{"compound": "Al2Ga2AsPSb2", "space_group": "Pm, No. 6", "system": "neutral Al-on-Sb antisite (AlSb) (site 2 of 2), 32-atom cell, μi = μi(pure element)", "method": "revPBE", "remark": "doubtful: it includes the strain energy of another functional's geometry", "defect formation energy [eV]": 1.7}
{"compound": "ScAlN2", "space_group": "R3m", "system": "neutral Al interstitial, 28-atom cell, from the pure elements", "method": "DFT-PBEsol", "remark": "doubtful: it includes the strain energy of another functional's geometry", "defect formation energy [eV]": 3.1}
{"compound": "Ti5Si3", "space_group": "P63/mcm", "system": "neutral Ti-on-Si antisite, 32-atom cell, Si-rich", "method": "PET-OMat-S (machine-learned potential)", "defect formation energy [eV]": 4.3}
{"compound": "Zn2TeSe", "space_group": "P-4m2, No. 115", "system": "neutral missing Te atom (VTe), 32-atom cell, μi = μi(pure element)", "method": "PBE+D3(BJ)", "remark": "doubtful: it includes the strain energy of another functional's geometry", "defect formation energy [eV]": 2.8}